crystal & method & distance to the nearest Nb atom (at the easiest hop's saddle) [Å] & height above the clean surface's outermost atom (at the easiest hop's saddle) [Å] & Bader charge (at the easiest hop's saddle) [e] & magnitude of its Hirshfeld spin moment (at the easiest hop's saddle) [μB] \\
\hline
a single S adatom on Nb(110) & r2SCAN+rVV10 & 2.39 & 1.78 & -1.04 & 0.00 \\